Task: estimate the r2SCAN result for Pt at the Sn position (PtSn) in chalcopyrite-type zinc tin diphosphide (site fraction 1/10).
Answer: substitution energy 1.2 eV

Q: What does r2SCAN give for Cu substituting for Pd (site 1 of 7) in Pd14ZnAs (Amm2) (1 in 28)?
A: The substitution energy is -0.2 eV.

Q: What does PET-OMat-S (machine-learned potential) give for P at the Se position (PSe) (next to 2 Cd and 2 Zn) in monoclinic ordered Cd$_{0.375}$Zn$_{0.625}$S$_{0.625}$Se$_{0.375}$ (Cm) (site fraction 1/6)?
A: The substitution energy is 1.6 eV.

Task: estimate the PBEsol result for N at the O position (NO) (site 4 of 4) in tetragonal Ba$_{2}$Nb$_{5}$O$_{9}$ (P4/mmm) (site fraction 1/18).
Answer: substitution energy 2.5 eV

Q: What does BEEF-vdW give for Pt at the Ni position (PtNi) (next to 8 Al and 6 Ni) in tetragonal RuNi$_{3}$Al$_{4}$ (P4/mmm) (site fraction 1/12) (remark: doubtful: it includes the strain energy of another functional's geometry)?
A: The substitution energy is -0.5 eV.

Task: estimate the HSE06+D3(BJ) result for Ca at the Bi position (CaBi) (site 2 of 2) in rhombohedral Bi$_{3}$Se$_{4}$ (R-3m) (site fraction 1/12).
Answer: substitution energy -4.0 eV

Q: What does LDA give for Cl substituting for O (next to 3 Cd and 1 Zn) in CdZnO2 (R3m) (1 in 16) (remark: doubtful: it includes the strain energy of another functional's geometry)?
A: The substitution energy is 1.1 eV.

Q: What does HSE06 give for Se at the Sb position (SeSb) (next to 1 Al and 3 In) in monoclinic ordered In$_{0.5}$Al$_{0.5}$As$_{0.5}$Sb$_{0.5}$ (Pm) (site fraction 1/6) (remark: doubtful)?
A: The substitution energy is -0.2 eV.

Task: estimate the r²SCAN+rVV10 result for Sn at the Sb position (SnSb) (site 2 of 2) in trigonal AuSb$_{4}$Te$_{7}$ (P-3m1) (site fraction 1/12).
Answer: substitution energy -0.2 eV

Task: estimate the r2SCAN result for Co at the Cr position (CoCr) in tetragonal dichromium boride (site fraction 1/16).
Answer: substitution energy 0.2 eV

Q: What does MACE-MPA-0 (machine-learned potential) give for Br at the S position (BrS) (site 1 of 2) in trigonal BaCu$_{2}$SnS$_{4}$ (barium copper tin sulfide) (P3$_{1}$21) (site fraction 1/12)?
A: The substitution energy is -0.1 eV.

Q: What does PBEsol give for Si substituting for Ga (site 1 of 3) in InGa5P4As2 (C222) (1 in 10) (remark: doubtful)?
A: The substitution energy is 1.2 eV.

Task: estimate the r2SCAN result for Sb substituting for Sn in Na2ZnSn2S6 (Fdd2) (1 in 8) (remark: doubtful: the cell, or its vacuum, may be too small for this result).
Answer: substitution energy 1.5 eV

Q: What does r2SCAN give for Be substituting for Bi in Bi2O2Te (I4/mmm) (1 in 10)?
A: The substitution energy is -1.0 eV.

Task: estimate the AM05 result for substitutional Na (NaSn) in alpha-elemental tin (Fd-3m) (site fraction 1/32) (remark: doubtful: it includes the strain energy of another functional's geometry).
Answer: substitution energy 1.6 eV

Task: estimate the PBEsol+D3 result for Ge at the B position (GeB) (site 2 of 2) in monoclinic BS$_{2}$ (boron disulfide) (P2$_{1}$/c) (site fraction 1/8) (remark: doubtful: it includes the strain energy of another functional's geometry).
Answer: substitution energy 1.3 eV

Task: estimate the r²SCAN+SOC result for S at the Sb position (SSb) (site 5 of 7) in triclinic In$_{2}$Ga$_{5}$Sb$_{7}$ (P1) (site fraction 1/14) (remark: doubtful).
Answer: substitution energy 0.1 eV

Task: estimate the r2SCAN result for Mn at the Cu position (MnCu) (site 2 of 2) in orthorhombic Ag$_{5}$Cu$_{3}$ (Pmm2) (site fraction 1/12).
Answer: substitution energy 0.0 eV

Q: What does PET-OMat-S (machine-learned potential) give for Hf at the Pu position (HfPu) in tetragonal PuRu$_{2}$Si$_{2}$ (I4/mmm) (site fraction 1/5)?
A: The substitution energy is 0.5 eV.

Task: estimate the r2SCAN result for B at the C position (BC) (site 1 of 3) in hexagonal Ag$_{2}$CO$_{3}$ (disilver carbonate) (P-6) (site fraction 1/6) (remark: doubtful).
Answer: substitution energy -2.0 eV

Task: estimate the MS1 result for Rh at the Ta position (RhTa) in TiAl3-type TaPd$_{3}$ (site fraction 1/9) (remark: doubtful: it includes the strain energy of another functional's geometry).
Answer: substitution energy 2.1 eV

Task: estimate the PET-MAD-S 1.6 (machine-learned potential) result for Cl at the C position (ClC) (site 1 of 2) in hexagonal Zr$_{4}$NiC$_{3}$ (P6$_{3}$/mmc) (site fraction 1/18).
Answer: substitution energy -0.4 eV

Q: What does PBEsol give for Bi at the Ge position (BiGe) in trigonal Mg$_{3}$CuAl$_{3}$Ge$_{2}$ (P31m) (site fraction 1/6)?
A: The substitution energy is 0.9 eV.

Task: estimate the SevenNet-l3i5 (machine-learned potential) result for Si substituting for S in Cu3AsS4 (P-43m) (1 in 16).
Answer: substitution energy 1.0 eV

Q: What does mBEEF give for Cr at the Nb position (Cr$_{\mathrm{Nb}}$) in tetragonal ZrNbV$_{2}$Ge$_{2}$ (P4mm) (site fraction 1/4) (remark: doubtful: it includes the strain energy of another functional's geometry)?
A: The substitution energy is 1.6 eV.

Task: estimate the r2SCAN result for Ag at the Ir position (AgIr) (8-fold site) in tetragonal Hf$_{4}$Ir$_{3}$Cu (I4/mmm) (site fraction 1/12).
Answer: substitution energy 2.5 eV

Task: estimate the MACE-MPA-0 (machine-learned potential) result for Se at the O position (SeO) in rhombohedral potassium metaniobate (R3m) (site fraction 1/21).
Answer: substitution energy 4.5 eV

Task: estimate the HSE06 result for Al at the Sn position (AlSn) (next to 4 Hf, 4 Nb and 1 Zr) in tetragonal ordered Hf$_{0.5}$Zr$_{0.5}$NbSn (I4mm) (site fraction 1/10).
Answer: substitution energy 0.3 eV

Q: What does PET-OMat-S (machine-learned potential) give for Au at the Si position (AuSi) in orthorhombic zinc silicon nitride (site fraction 1/8)?
A: The substitution energy is 9.3 eV.

Task: estimate the PBEsol result for As at the Ge position (AsGe) in tetragonal Sr$_{2}$Au$_{4}$Al$_{3}$Ge (P-4m2) (site fraction 1/4).
Answer: substitution energy 0.1 eV

Task: estimate the WC result for Ti at the Sc position (TiSc) in orthorhombic ScCuZrSe$_{4}$ (Imma) (site fraction 1/4) (remark: doubtful: it includes the strain energy of another functional's geometry).
Answer: substitution energy 1.5 eV

Task: estimate the r2SCAN result for Ga at the Si position (GaSi) in orthorhombic Fe$_{5}$Al$_{2}$Si (Fmmm) (site fraction 1/4) (remark: doubtful: it relaxed to a cell whose proportions differ from the given one's by over 8%).
Answer: substitution energy 0.5 eV